Simulation summary

crystal; system; functional; remark; result
α-quartz SiO2(0001) with 9.7 F per nm²; etch step (*O)2SiF2 + F(g) → (*O)SiF3 + *O• (F• breaking the Si-O back bond, from the Si side), 1.44 nm² cell; r2SCAN+rVV10; "this method missed its lab check on barriers; semilocal DFT tends to lower or remove radicals' barriers"; "activation barrier (from the adsorbed state) 0.32 eV; transition-state energy (relative to the separated reactants) -0.01 eV; reverse barrier 0.71 eV"
β-Si3N4(10-10) with 4.5 NH2 and 4.5 NH per nm²; "etch step (*N)Si(OH)3 + H2O(g) → *NH + Si(OH)4(g) (H2O breaking the last Si-N back bond; once the site has reacted with 2 H2O; the site also has a dative bond to *NH2), 1.32 nm² cell"; RPBE//r2SCAN+rVV10; "r2SCAN+rVV10 missed its lab check on barriers; a barrierless path may exist; a higher saddle may lie on the way; a lower path may exist"; "activation barrier (from the adsorbed state) 1.20 eV; transition-state energy (relative to the separated reactants) 0.89 eV; reverse barrier (from the adsorbed products) 2.30 eV; overall barrier (largest rise from any state to a later one, desorption included) 1.20 eV"
bare anatase TiO2(101) surface; ligand transfer O* + CF4 → O-CF3* + F*, which hands F to a top Ti atom (originally bonded to 5 O), 1.55 nm² cell; r2SCAN+rVV10; not checked against measurements; "activation barrier (from the adsorbed state) 2.38 eV; transition-state energy (relative to the separated reactants) 2.06 eV; reverse barrier 3.43 eV; overall barrier (largest rise from any state to a later one) 2.38 eV"
Si(111), with one OH on each top Si atom; etch step (*Si)3Si(OH) + HF(g) + H2O(g) → (*Si)2SiF(OH) + *SiH + H2O(g) (HF breaking the Si-Si back bond, with H2O as the proton's relay), 1.15 nm² cell; rev-vdW-DF2//r2SCAN+rVV10; "r2SCAN+rVV10 missed its lab check on barriers; a higher saddle may lie on the way"; "activation barrier (from the adsorbed state) 1.91 eV; transition-state energy (relative to the separated reactants) 0.20 eV; reverse barrier (from the adsorbed products) 1.44 eV"
hydrogen-passivated Ge(100)-2×1 surface with one hydrogen atom on each dimer atom; etch step (*Ge)2(*GeH)Ge• + SF4(g) → (*Ge)2(*GeH)GeF + SF3(g) (the dangling bond taking F from SF4), 1.28 nm² cell; RPBE//r2SCAN+rVV10; "r2SCAN+rVV10 missed its lab check on barriers; semilocal DFT tends to lower or remove radicals' barriers"; "activation barrier (from the adsorbed state) 0.51 eV; transition-state energy (relative to the separated reactants) 0.57 eV; reverse barrier (from the adsorbed products) 0.93 eV; overall barrier (largest rise from any state to a later one, desorption included) 0.57 eV"
(111)A-oriented GaAs with a clean 2×2 surface; "reaction Sb(CH3)3(g) → Sb(CH3)2* + CH3* (dissociative adsorption; Sb(CH3)2 goes to the Ga atom and CH3 to the As atom) at two bonded surface atoms (bare Ga and bare As), 1.66 nm² cell"; HSE06-D3(BJ)//r2SCAN+rVV10; "r2SCAN+rVV10 missed its lab check on barriers; a structure isn't fully relaxed"; "activation barrier (from the adsorbed state) 2.74 eV; transition-state energy (relative to the separated reactants) 1.67 eV; reverse barrier 2.17 eV"
hydroxylated wurtzite ZnO(10-10) with 3.0 terminal OH, 3.0 bridging OH and 3.0 H2O per nm²; reaction O-H* + GaMe3 → O-GaMe2* + CH4 (first ligand exchange), 1.34 nm² cell; RPBE//r2SCAN+rVV10; r2SCAN+rVV10 missed its lab check on barriers; "activation barrier (from the adsorbed state) 0.58 eV; transition-state energy (relative to the separated reactants) 0.76 eV; reverse barrier (from the adsorbed products) 1.96 eV; overall barrier (largest rise from any state to a later one, desorption included) 0.76 eV"
β-phase Ga2O3(010) surface after hydroxylation, with areal densities of 5.8 nm⁻² for terminal OH and 5.8 nm⁻² for bridging OH; reaction O-H* + Ga(iPr)3 → O-Ga(iPr)2* + C3H8 (first ligand exchange), 1.37 nm² cell; HSE06-D3(BJ)//r2SCAN+rVV10; r2SCAN+rVV10 missed its lab check on barriers; "activation barrier (from the adsorbed state) 0.96 eV; transition-state energy (relative to the separated reactants) -0.42 eV; reverse barrier (from the adsorbed products) 1.89 eV; overall barrier (largest rise from any state to a later one, desorption included) 0.96 eV"
H-precovered InN(000-1); "reaction AlCl3(g) + H* → AlCl2* + HCl(g) (exchange with a surface group; the molecule's Cl atom bonds to the surface group's H atom, and the rest of the molecule stays on the surface) at a surface N atom, H on three top atoms in four, 1.30 nm² cell"; HSE06-D3(BJ)//r2SCAN+rVV10; not checked against measurements; "activation barrier (from the adsorbed state) 3.11 eV; transition-state energy (relative to the separated reactants) -1.00 eV; reverse barrier (from an intermediate) 0.63 eV; overall barrier (largest rise from any state to a later one, desorption included) 3.41 eV"
bare monoclinic HfO2(-111); reaction Sn(NMe2)4 → Sn(NMe2)3* + NMe2* (dissociative adsorption), 1.31 nm² cell; ωB97M-V//r2SCAN+rVV10; "r2SCAN+rVV10 missed its lab check on barriers; a higher saddle may lie on the way; a lower path may exist; crowded by its periodic images; the saddle covers only a later part of the step"; "activation barrier (from the adsorbed state) 0.63 eV; transition-state energy (relative to the separated reactants) -2.98 eV; overall barrier (largest rise from any state to a later one) 0.63 eV"
bare Ir(111); reaction Ru(EtCp)2 → C14H17Ru* + H* (dissociative adsorption), 1.02 nm² cell; RPBE//r2SCAN+rVV10; "r2SCAN+rVV10 missed its lab check on barriers; a lower path may exist; other bonds change too"; activation barrier (from the adsorbed state) 1.35 eV
fluorinated (-111) facet of m-ZrO2 carrying 18.0 F per square nanometre; "ligand transfer F* + AlCl(CH3)2 → CH3* + AlFCl(CH3), which hands CH3 to a top Zr atom (originally bonded to 5 F and 3 O; already with 2 CH3 in place of as many F), 1.33 nm² cell"; HSE06-D3(BJ)//r2SCAN+rVV10; "r2SCAN+rVV10 missed its lab check on barriers; a higher saddle may lie on the way; a surface atom is also pulled from its site; the barrier may be largely the molecule's release from another site; the starting surface has a lower form; the surface is metastable, as it has a lower form"; "activation barrier (from the adsorbed state) 1.56 eV; transition-state energy (relative to the separated reactants) 0.07 eV; reverse barrier (from the adsorbed products) 1.17 eV; overall barrier (largest rise from any state to a later one, desorption included) 2.66 eV"
AlN(10-10), with one OH on each top Al and one H on each top N; etch step *Al + *OH + HF(g) + H2O(g) → *Al-F + H2O(g) + H2O(g) (HF turning OH into H2O, with H2O as the proton's relay), 0.93 nm² cell; r2SCAN+rVV10; "not checked against measurements; the surface is metastable, as it has a lower form"; "activation barrier (from the adsorbed state) 0.39 eV; transition-state energy (relative to the separated reactants) -0.91 eV; reverse barrier (from the adsorbed products) 0.58 eV; overall barrier (largest rise from any state to a later one, desorption included) 1.06 eV"
SiC (4H polytype, (0001) surface, each top Si singly H-terminated); etch step (*C)3Si• + NF3(g) → (*C)3SiF + NF2(g) (the dangling bond taking F from NF3), 0.98 nm² cell; HSE06-D3(BJ)//r2SCAN+rVV10; "this method missed its lab check on barriers; on the hexagonally stacked one of this polytype's two terraces; semilocal DFT tends to lower or remove radicals' barriers"; "activation barrier (from the adsorbed state) 0.21 eV; transition-state energy (relative to the separated reactants) 0.08 eV; reverse barrier (from an intermediate) 4.27 eV; overall barrier (largest rise from any state to a later one, desorption included) 0.21 eV"
diamond(111) with every top-layer C capped by a single H; etch step (*C)3CH + Cl(g) → (*C)3C• + HCl(g) (Cl• taking H), 0.88 nm² cell; r2SCAN+rVV10; "this method missed its lab check on barriers; no saddle was found; semilocal DFT tends to lower or remove radicals' barriers; the gas has taken charge in one state, which semilocal DFT tends to put too low"; activation barrier (from the adsorbed state) 1.03 eV
clean In2O3(111), bixbyite (D5_3) structure; ligand transfer O* + COF2 → O-COF* + F*, which hands F to a top In atom (originally bonded to 5 O), 1.78 nm² cell; r2SCAN+rVV10; "not checked against measurements; a barrierless path may exist; a higher saddle may lie on the way; the saddle covers only a later part of the step"; "activation barrier (from the adsorbed state) 0.05 eV; transition-state energy (relative to the separated reactants) -1.47 eV"
Rh(111) at a terrace loading of 1.0 F/nm²; etch step *RhF3 + *F → RhF4(g) (the Rh is an adatom, and takes F from the terrace), 0.99 nm² cell; RPBE//r2SCAN+rVV10; "not checked against measurements; a higher saddle may lie on the way; its electronic state is in doubt; r2SCAN+rVV10's magnetism here may be an artefact; the initial surface has a lower form"; activation barrier 0.28 eV
amorphous InGaZnO4 surface bearing 6.9 OH groups per nm²; "reaction O-H* + O-GaEt2* → (O)2GaEt* + C2H6 (later ligand exchange; following O-H* + GaEt3 → O-GaEt2* + C2H6; the grafted Ga is bonded to two O of the surface), 1.16 nm² cell"; r2SCAN+rVV10; "this method missed its lab check on barriers; a higher saddle may lie on the way; a lower path may exist; one patch of a glass that a learned potential made"; "activation barrier 1.64 eV; reverse barrier (from the adsorbed products) 0.76 eV"
H-terminated GaP(001)-(2×2); "reaction GaCl3(g) + H* → GaCl2* + HCl(g) (exchange with a surface group; the molecule's Cl atom bonds to the surface group's H atom, and the rest of the molecule stays on the surface) at a surface P atom, one H on each dimer, 1.18 nm² cell"; HSE06-D3(BJ)//r2SCAN+rVV10; "not checked against measurements; no saddle was found"; activation barrier (from the adsorbed state) 2.17 eV